Simulation summary

Within LDA, beta-SnSe (space group Cmcm) (-3% uniaxial strain along [100]) is found to have an energy relative to the unstrained cell of 5.018 meV/atom and a uniaxial stress, positive in tension of -2.082 GPa.
Within PET-OMat-S (machine-learned potential), As2NbTa (space group Imm2) (+1% biaxial strain in (001), no Poisson relaxation) is found to have a lowest optical phonon at the zone centre (negative if imaginary) of 128.2 cm⁻¹.
MgZn5O6 (space group Cm) (-3% uniaxial strain along [100]) was studied in PBEsol, where its volume equals 11.7 Å³ per atom.
Cs2KVF6 (space group R-3m) was studied in PBE+U, where its magnetic moment equals 0.20 μB per atom.
Within BLYP, O6PbSrZr2 (space group Amm2) is found to have a hole mass (harmonic mean over directions) of 0.740 m_e.
Within PBEsol, Be2ZnF6 (space group C222) (+0.8% biaxial strain in the (001) plane) is found to have an electron effective mass of 0.79 electron masses.
Within PET-OMAD-S (machine-learned potential), O2SnSr (space group P2_1/m) (applied [001]–[010] shear of +0.75%) is found to have an energy relative to the unstrained cell of 0.114 meV/atom and a shear stress of 0.228 GPa.
O8V3W (space group C2/m) was studied in HSE06, where its largest spin moment on one atom equals 1.782 μB.
MgInGaO4 (space group R3m) (on the lattice of CdInGaO4) was studied in PBEsol, where its mean distance to the nearest neighbour equals 2.053 Å and its mean distance from the Mg site to its 4 nearest neighbours equals 2.055 Å.
Within PBEsol+D3(BJ), AgAl2CuSe4 (space group I-4) (-1% equibiaxial strain in (001)) is found to have a computed smallest direct gap of 0.907 eV.
Within PBE, GeO4Pb (space group I4_1md) (using the PbSiO4 cell parameters) is found to have a mean distance to the nearest neighbour of 1.903 Å and a mean distance from the Ge site to its 4 nearest neighbours of 1.869 Å.
Within MACE-MPA-0 (machine-learned potential), AlGaIn2O6 (space group Cm) (ε_[100] = +2.4%, uniaxial) is found to have a volume of 12.1 Å³ per atom.
An isolated sheet of SbScSnTe4 was studied in LDA, where its electron effective mass equals 0.16 electron masses.
Within PBE, MoO6W (space group P4mm) (remark: without LO-TO splitting) is found to have a highest zone-center phonon of 986 cm⁻¹.
C2Hf3N3Zr2 (space group Cm) (+1.5% equibiaxial strain in (100)) was studied in PBE, where its density of states within about 0.2 eV of the Fermi level equals 0.248 states/eV per atom, its energy relative to the unstrained cell equals 8.771 meV/atom and its mean in-plane stress, positive in tension equals 7.612 GPa.
Within PBE, Cd2Mg2SeTe3 (space group R3m) is found to have a bulk modulus of 37 GPa.
Within PBE, MgTa2O6 (space group P42/mnm) is found to have an electron effective mass of 1.71 electron masses.
Within HSEsol, Ge2Sc2Te5 (space group P-3m1) (+1.2% equibiaxial strain in (0001)) is found to have a computed band gap of 1.12 eV.
ReO3-type O3W (ε_[110] = -1%, uniaxial) was studied in r²SCAN, where its hole mass (harmonic mean over directions) equals 1.649 m_e, its energy relative to the unstrained cell equals 1.123 meV/atom and its uniaxial stress, positive in tension equals -2.426 GPa.
Within HSE06@PBE, ClF2Na3 (space group Immm) (Imm2-ordered) is found to have a computed band gap of 6.16 eV.
I6Pb2Zn (space group P3m1) was studied in PBE+D3(BJ) (remark: doubtful), where its lattice constant c equals 21.03 Å.
Within LDA, Mo2NiPt4Si5 (space group Pm) is found to have a density of states within about 0.4 eV of the Fermi level of 0.467 states/eV per atom.
Al2CdCo2O7 (space group C2/c) was studied in PBE+U, where its lattice constant a equals 13.13 Å, its lattice constant b equals 9.253 Å, its lattice constant c equals 5.417 Å and its β of the conventional cell equals 107.9 °.
SSeZn2 (space group P-4m2) (+1% equibiaxial strain in (001)) was studied in PBE (remark: without LO-TO splitting), where its highest zone-center phonon equals 266 cm⁻¹.